DFT results

formula & space group & method & result & expt. \\
\hline
V$_{2}$LaCs$_{3}$O$_{8}$ & P$\bar{3}$m1, No. 164 & DFT (r2SCAN) & volumetric mass density 4.50 g/cc; E$_{hull}$ (compound itself excluded from the hull) -22 meV atom⁻¹; energy of cohesion 5.49 eV per atom & - \\
BiGa2S4 & P4/nnc & r2SCAN+rVV10 & volumetric mass density 4.70 g/cc; E$_{hull}$ (compound itself excluded from the hull) -27 meV atom⁻¹; energy of cohesion 3.69 eV per atom & - \\
AlCuNi & P3m1, No. 156 & DFT (r2SCAN) & volumetric mass density 7.06 g/cc; E$_{hull}$ (compound itself excluded from the hull) 63 meV atom⁻¹; energy of cohesion 4.43 eV per atom; total density of states (TDOS) at E$_{F}$ 0.43 per eV per atom & - \\
Pd4S & P-421c & DFT (r2SCAN) & volumetric mass density 10.20 g/cc; E$_{hull}$ (compound itself excluded from the hull) -2 meV atom⁻¹; energy of cohesion 4.09 eV per atom; total density of states (TDOS) at E$_{F}$ 0.49 per eV per atom & density = 10.27 g/cm³ (single crystal, 298 K) \\
TcV$_{8}$Zr$_{3}$Ca$_{4}$O$_{32}$ & Fmm2, No. 42 & HSEsol & volumetric mass density 4.12 g/cc; E$_{hull}$ (compound itself excluded from the hull) 45 meV atom⁻¹ & - \\
cubic barium manganite & - & r2SCAN+U & volumetric mass density 6.69 g/cc; E$_{hull}$ (compound itself excluded from the hull) 146 meV atom⁻¹ & BaMnO3 (β, hexagonal, P63/mmc): density = 6.11 g/cm³ (X-ray density) \\
Y2Be2GeO7 & P-421m & DFT (r2SCAN) & volumetric mass density 4.82 g/cc; E$_{hull}$ (compound itself excluded from the hull) -18 meV atom⁻¹; energy of cohesion 6.40 eV per atom & - \\
Zn$_{7}$SrO$_{8}$ & P3m1, No. 156 & DFT (r2SCAN) & volumetric mass density 5.49 g/cc; E$_{hull}$ (compound itself excluded from the hull) 65 meV atom⁻¹; energy of cohesion 3.92 eV per atom & - \\